r2SCAN+rVV10 predicts that a free-standing (111) slab of polar orthorhombic (Pca21) Hf0.5Zr0.5O2 with 5 cation layers (polar axis c, Hf and Zr in alternate planes, 1×2 cell, with 1 × (F⁻ added on the positive face and O replaced by F on the negative face) per 91 Å² cell) (remark: not checked against measurements; the k-mesh can miss a band edge) has an ionisation potential at the positive polar surface of 6.54 eV, an IP (P⁻ surface) of 7.11 eV, an electron affinity (EA) on the face with positive polarisation charge of 2.95 eV, a P− surface electron affinity of 3.52 eV and a theoretical electronic band gap (counting any surface states) of 3.6 eV.
r2SCAN+rVV10 gives a freestanding (-101)-oriented monoclinic HfO2 (P21/c) thin film with a thickness of 8 cation layers (with 3 NH3 taken up on each face per 35 Å² cell) (remark: the same calculation in HSE06 missed its lab check; some molecules are loosely bound and turn easily; sensitive to the arrangement of H; the k-mesh can miss a band edge) a depth of the bulk valence band maximum below the higher of the two surface vacuum levels of 4.67 eV and an IE from the bulk valence band edge (lower-E_vac face) of 4.16 eV.
r2SCAN+rVV10 predicts that a freestanding (100)-oriented monoclinic ZrO2 (P21/c) thin film with a thickness of 6 cation layers (at +3% biaxial strain, bare) (remark: the same calculation in HSE06 missed its lab check; the k-mesh can miss a band edge) has an ionization energy (IE) from the bulk VBM to the mean vacuum level of the two faces of 7.76 eV.